Simulation summary

With HSEsol, we obtain for HfSn2S5Se (P3m1) a computed widest DOS gap near the Fermi level EF of 1.278 eV and a computed occupied-unoccupied gap of 1.278 eV.